First-principles data

[r2SCAN+rVV10] Sb2Te2S in R-3m: ρ = 5.88 g/cm³, decomposition energy ΔE_d (compound minus competing phases) = 2 meV atom⁻¹, cohesive energy per atom = 2.92 eV atom⁻¹
[r2SCAN+rVV10] SrCaTiNbO6 in F-43m: ρ = 4.95 g/cm³, decomposition energy ΔE_d (compound minus competing phases) = 50 meV atom⁻¹, cohesive energy per atom = 6.60 eV atom⁻¹, total DOS at the Fermi energy = 0.21 per eV per atom